Co21Sn2B6 (space group Fm-3m) by DFT (r2SCAN) → volume per atom 10 Å³ per atom
Ba8Ni2Ag (space group C2/m, no. 12) by DFT (r2SCAN) → average atomic basin volume of barium from Bader analysis 50.3 Å3, average atomic basin volume of nickel from Bader analysis 40.7 Å3, average atomic basin volume of silver from Bader analysis 57.0 Å3